Q: What does HSEsol give for PuTe in Fm-3m?
A: The net magnetic moment μ is 3.0 μB/atom.

Q: What does DFT (LDA) give for VCo$_{2}$ in C2/m?
A: The net magnetic moment μ is 0.4 μB/atom.